Simulation summary

According to r2SCAN, LaRh2In2 (P4/nmm) has an optical reflectivity R at 450 nm of 56 %, an optical reflectivity R at 550 nm of 58 %, an optical reflectivity R at 633 nm of 57 % and an optical reflectivity R at 650 nm of 56 %.

According to r2SCAN, CaAlSn (P63/mmc) has an optical reflectivity R at 450 nm of 56 %, an optical reflectivity R at 550 nm of 57 %, an optical reflectivity R at 633 nm of 56 % and an optical reflectivity R at 650 nm of 56 %.

According to r²SCAN+rVV10, Y4Bi2PTe (P2/m) has an optical reflectivity R at 450 nm of 38 %, an optical reflectivity R at 550 nm of 33 %, an optical reflectivity R at 633 nm of 34 % and an optical reflectivity R at 650 nm of 35 %.

At the r2SCAN level, ScCu5Zn2 (P4/mmm) shows an optical reflectivity R at 450 nm of 46 %, an optical reflectivity R at 550 nm of 46 %, an optical reflectivity R at 633 nm of 64 % and an optical reflectivity R at 650 nm of 67 %.

According to r2SCAN, ScNi3Al9 (R32) has an optical reflectivity R at 450 nm of 55 %, an optical reflectivity R at 550 nm of 52 %, an optical reflectivity R at 633 nm of 51 % and an optical reflectivity R at 650 nm of 51 %.

At the r2SCAN level, Sc10Si3As3 (P-62m) shows an optical reflectivity R at 450 nm of 43 %, an optical reflectivity R at 550 nm of 43 %, an optical reflectivity R at 633 nm of 45 % and an optical reflectivity R at 650 nm of 45 %.

At the r2SCAN level, Ca2Au3In6 (P-62m) shows an optical reflectivity R at 450 nm of 58 %, an optical reflectivity R at 550 nm of 62 %, an optical reflectivity R at 633 nm of 58 % and an optical reflectivity R at 650 nm of 59 %.

At the r2SCAN level, Ca3Au4In4 (Immm) shows an optical reflectivity R at 450 nm of 55 %, an optical reflectivity R at 550 nm of 54 %, an optical reflectivity R at 633 nm of 56 % and an optical reflectivity R at 650 nm of 57 %.